DFT results

formula  symmetry  theory  shear modulus [GPa]  Young's modulus [GPa]  Poisson ratio  density [g/cm³]  hydrostatic bulk modulus [GPa]  universal anisotropy index
SrZnAl  C2/m  r2SCAN  25.0  62.2  0.24  4.08  38.5  1.7